Simulation summary

amorphous SiO2 with a surface OH density of 4.1 nm⁻², band of the antisymmetric Si-C stretch of CH3 bonded to Si (mixed with the skeletal bend at Si bonded to two C and two O; rock of CH3 bonded to Si; one mode per cell) at the reacting site after the step O-H* + SiMe3(OMe) → O-SiMe2(OMe)* + CH4, supercell cross-section 1.5 nm²; r2SCAN+rVV10 (remark: one small patch, and a learned potential made the glass; the product may have lower forms); mean length of the stretching bonds: 1.844 Å; Cartesian force constant between the bond's two atoms (along the bond): 16.4 eV/Å²; share of the named motion in the band: 59 %